Calculated properties

reduced-density amorphous InGaZnO$_{4}$ (ρ = 5.24 g cm⁻³), Zn atom (bonded to 4 O; 3.67 Å from the defect) at an O vacancy holding one H (charge +1; as H on metal; the missing O was bonded to 2 In and 2 Zn; nearest metals Zn at 1.7 Å, In at 2.3 Å, Zn at 2.4 Å, In at 2.8 Å and Zn at 4.3 Å) by LAK on r2SCAN geometries (remark: such values missed their lab check; a learned potential made the glass; includes a lasting rearrangement of the glass) -> QCC C_Q for Zn-67 37.9 MHz
hydroxylated α-cristobalite SiO$_{2}$(101) (single silanols, 4.9 OH/nm²), Cl atom (in AlClH2N; bonded to Al) of the adsorbed product of the step O-AlCl2* + NH3 → O-AlCl(NH2)* + HCl (earlier: AlCl3 monomer binds at O-H and loses Cl as HCl), coverage 0.61 per nm² by HSE06 ΔSCF on r2SCAN+rVV10 geometries (remark: its lab check passed, but had no case like this; the product may have lower forms) -> binding energy E$_{b}$ of the chlorine 2p3/2 level with respect to the vacuum level of the surface without adsorbates (calibrated to one measured line) 205.06 eV